baddeleyite-type hafnium oxide, Nb_Hf–Y_Hf pair, charge +1, spin 1/2, about C1 symmetry, nucleus: O with 2 Hf at 2.14 to 2.16 Å and 1 Y at 2.37 Å, with the most spin by HSE06 hybrid DFT → oxygen-17 hyperfine interaction tensor eigenvalue closest to zero 74.7 MHz, principal component of A(¹⁷O) with the second-largest magnitude 75.2 MHz, ¹⁷O A-tensor eigenvalue of largest magnitude -282 MHz, A_iso^core(¹⁷O) 101 MHz
surface reaction AlH(CH3)2(ads) → Al(CH3)2(ads) + H(ads) on Al/Rh-terminated RhAl(110) initially covered with CH3 at 7.9 per nm², 1.01 nm² cell by harmonic transition-state theory on optB88-vdW//rev-vdW-DF2 (remark: the same calculation in rev-vdW-DF2 missed its lab check on clean surfaces' barriers; the surface itself rearranges; the layer rearranges into a higher form than its reference, and a lower one may exist) → log₁₀ of the forward rate constant k_f (s⁻¹) at 200 °C 7.6, log₁₀ of the forward rate constant k_f (s⁻¹) at 300 °C 8.1, log₁₀ of the forward rate constant k_f (s⁻¹) at 400 °C 8.5, log10 k_b (s⁻¹ per site, unit coverages) at 300 °C 9.7
low-density amorphous InGaZnO4 (5.53 g/cm³), In atom (neighbours O at 2.06, 2.11, 2.19 and 2.28 Å; H at 1.80 Å; nearest metal Ga at 3.23 Å; 1.8 Å from the defect) at an O vacancy holding one H (charge 0; as H on metal; the missing O was bonded to 4 In; nearest metals In at 2.2 Å, In at 2.3 Å, In at 2.6 Å, In at 2.7 Å and Ga at 3.6 Å) by r2SCAN meta-GGA (remark: not checked against measurements; a learned potential made the glass; this method's Ga and In couplings were 30 to 70% too small in two measured radicals; the isotropic part lacks core polarization; this form is never the stable one in HSE06) → isotropic hyperfine interaction with the indium-115 nucleus 317 MHz, ¹¹⁵In hyperfine coupling tensor principal component (smallest in magnitude) 304 MHz, ¹¹⁵In hyperfine interaction along the principal axis of second-strongest coupling 305 MHz, ¹¹⁵In hyperfine interaction along the principal axis of strongest coupling 340 MHz
an O vacancy near the interface of orthorhombic HfO2(100) on amorphous SiO2, 5.8 Å into the orthorhombic HfO2 from interface 1, at a site bonded to 3 Hf by HSE06 hybrid DFT (remark: one site in one model) → total spin moment in charge state +2 0.00 μB, d(Hf–Hf), shortest across the vacancy in the +2 charge state 3.82 angstrom
a-InGaZnO (In:Ga:Zn = 2:1:2), O atom (bonded to 1 In and 3 Zn; 2.79 Å from the defect) at an O vacancy with one H 2.2 Å away (charge -1; as H on metal; the missing O was bonded to 1 In and 3 Zn; the metals nearest to the vacant site are Zn at 1.5 Å, In at 1.9 Å, Zn at 2.4 Å, Zn at 2.5 Å and Zn at 3.7 Å) by HSE06 on r2SCAN geometries (remark: such values missed their lab check; a learned potential made the glass; metals trap two of the electrons, and in HSE06 such forms are almost never as stable as charge +1) → ¹⁷O quadrupolar coupling constant C_Q 4.61 MHz
first transition state in the aqueous cleavage of the Si-N bond of Si(NH2)2(OH)-NHSiH3 (a cluster model of silicon nitride) by HF with acetic acid, 3 further explicit waters, etchant at 1 mol/L, its parts already together, associative path; at this point: Si-F forms by ωB97M-V/SMD//B3LYP-D4 → Si-F WBO (bond being formed) 0.16
tetragonal (P42/nmc) ZrO2 co-doped with 6.25 at.% Zn and 6.25 at.% W (cation basis), stress-free, one quasi-random Zr28Zn2W2O64 cell by HSE06 hybrid DFT (remark: not checked against measurements; the tetragonal cell is distorted, and is tetragonal only on average) → ε_∞ (mean) 4.69
(Zn, Si) co-doped layered hexagonal AlN with 16.7% Zn and 16.7% Si on the cation sites, layers held flat, clamped to the wurtzite phase's (0001) plane at -1% biaxial strain, one quasi-random Al32Zn8Si8N48 cell by HSE06 on r2SCAN+rVV10 geometries (remark: not checked against measurements) → energy difference from the wurtzite film, E − E_film(wurtzite) 573.1 meV per formula unit
VSi2 (P6222), O trapped at a vacancy of V, O next to 3 Si by PBEsol on rescaled r2SCAN geometries (remark: not checked against measurements) → interstitial O–vacancy binding energy without zero-point correction (positive = attractive) 1.81 eV, E_b(O–vacancy) for interstitial O (positive = bound, incl. r²SCAN ZPE) 1.84 eV
the aqueous conversion of [In(C5H8NO2)(H2O)4]²⁺ (octahedral, singlet, ligand bound by 1 amine N and 1 carboxyl O) to [In(C5H9NO2)(OH)(H2O)5]²⁺ (pentagonal bipyramidal, singlet, ligand bound by 1 carboxyl O, protonated at amine N), balanced by liquid water; ligand, in any protonation state: L-prolinate by ωB97M-V/SMD//B3LYP-D4 with 12 explicit outer waters and a learned potential's vibrations (remark: not checked against measurements; unsure by about 10 kJ/mol) → standard Gibbs energy difference (products − reactants) at 25 °C 24.0 kJ/mol
reaction TiCpCl3* → TiCpCl2* + Cl* on Al-terminated γ-TiAl(110) precovered with 3.7 CH3CH(CH2)CH3 per nm², 1.37 nm² cell by rev-vdW-DF2 (remark: the barrier may be too high, as the path starts above the reactants' lowest state; the surface itself rearranges; the layer rearranges into a higher form than its reference, and a lower one may exist; may include a further rebuilding of the surface) → transition-state Ti–Cl bond length for the bond being broken 3.21 angstrom, imaginary frequency of the transition state (magnitude, rigid slab) 59 1/cm, total net Bader charge of the adsorbed species in the TS geometry -0.78 e, ΔZPE‡ (forward) -0.04 eV
α-cristobalite SiO2(101) with 4.9 single silanols per nm², band of the Si-O stretch of OH bonded to Ru and Si (one mode per cell) at the reacting site after the step O-H* + Ru(EtCp)(dmpd) → O-Ru(dmpd)* + EtCpH (dmpd = 2,4-dimethylpentadienyl), 1.6 nm² cell by r2SCAN+rVV10 (remark: the product may have lower forms) → average bond length for the stretching mode 1.654 angstrom, longitudinal interatomic force constant (Cartesian IFC) of the bond 22.0 eV/Å², contrib. of named motion to band 79 %